Computed values

ZnTe, Mn migration by the interstitial mechanism, zinc-blende, charge +2, unpaired electrons: 5 | HSE06 (remark: this method missed its lab check) | E_mig for diffusion in three dimensions 0.56 eV
CdTe, interstitial As (As(i)) diffusion, q=+1 | RPA+ on r2SCAN's orbitals (remark: r2SCAN's gap at that k-point is only 0.33 eV in one structure, and the RPA is unsure at small gaps; this method missed its lab check) | E_mig for diffusion in three dimensions 0.60 eV